{"compound": "amorphous InGaZnO4 with a low mass density of 5.53 g cm⁻³", "system": "O atom (bonded to 1 In, 1 Ga and 1 Zn; 3.29 Å from the defect) at an O vacancy holding two H (charge 0; as two H on metals; the missing O was bonded to 2 In and 1 Zn; nearest metals In at 2.0 Å, Zn at 2.1 Å, In at 2.1 Å, Zn at 3.6 Å and Zn at 3.6 Å)", "method": "r²SCAN", "remark": "such values missed their lab check; a learned potential made the glass", "quadrupole coupling C_Q of ¹⁷O [MHz]": 5.32, "field-gradient asymmetry η": 0.34}